We ran GGA-PBEsol on B1 LaS and found that its mean density of states in a window of roughly ±0.2 eV centred on EF is 0.547 states/eV per atom and its ⟨vF⟩ is 7.217 10⁵ m/s. When the (11-20) surface plane of TiZrC in R3m, No. 160 (film thickness 4.8 Å) is calculated with PET-OMAD-S (machine-learned potential), the surface formation energy is 2.50 J m⁻². When the (11-20) surface of Zn2SSe in R3m (7.9 Å film) is calculated with GGA-PBE, the ionization potential (IP) is 5.90 eV. We ran r²SCAN on the (110) surface plane of tetrataenite (FeNi) (film thickness 8.7 Å) and found that its surface formation energy is 2.57 J m⁻². We ran GGA-PBE on the point defect P(Bi) (site 6 of 6) in Bi₂AlGa in P1, No. 1 (1 out of 12) and found that its cell parameter a is 4.490 Å, its b is 7.376 Å, its c-axis lattice parameter is 11.86 Å, its average nearest-neighbor distance at the 4-coordinate dopant site is 2.481 Å and its relative change in mean atomic volume is -3.914 %. When TiZnO₂Cl₂ in Pmm2, No. 25 is calculated with PBE+D3(BJ), the theoretical E_gap is 2.21 eV. When SnSiO₄ in C222₁, No. 20 is calculated with GGA-PBEsol, the cell parameter a is 7.208 Å, the b is 7.238 Å, the c-axis lattice parameter is 7.476 Å, the theoretical density is 3.590 g/cm3, the mean nearest-neighbor separation is 1.688 Å and the shortest interatomic contact is 1.636 Å. When PbBiK in Imma, No. 74 is calculated with LAK (remark: doubtful: the k-mesh, or the interpolation on it, may be too coarse), the mean density of states in a window of roughly ±0.4 eV centred on EF is 0.362 states/eV per atom. We ran GGA-PBEsol on Sc4InN5 in Immm and found that its transverse elastic wave velocity in the polycrystal is 5.201 km s⁻¹ and its Debye temperature ΘD from the average sound velocity is 760.5 K. When ZrHfSiN₄ in I2₁2₁2₁, No. 24 is calculated with MACE-MPA-0 (machine-learned potential), the E_f is -1.35 eV atom⁻¹. We ran GGA-PBE on PtSnMn₂Cu₄S₈ in Amm2, No. 38 (remark: doubtful: it includes the strain energy of another functional's geometry) and found that its ΔE_mix vs. I-42m Cu₂MnSnS₄ and I-42m Cu₂MnPtS₄ is 5.975 meV/atom. When a two-dimensional structure of TiGeS₂Se₂ is calculated with PET-OMAD-S (machine-learned potential) (remark: doubtful: the cell and its end members may not have kept one structure), the mixing enthalpy ΔH_mix with respect to TiSSe and GeSSe in the same 2D structure is 38.33 meV/atom.